the reaction Al(CH3)2* + CuI* → Al(CH3)2I* + Cu* on Al-terminated θ-CuAl2(001)
functional: rev-vdW-DF2
copper-iodine distance in the activated complex (bond being broken): 4.21 Å
Al-I bond length in the transition state (forming bond): 2.64 Å
imaginary frequency of the transition state (magnitude, rigid slab): 15 cm^-1
Bader charge on the adsorbate in the transition state (net): -1.25 e
ΔZPE‡ (forward): 0.00 eV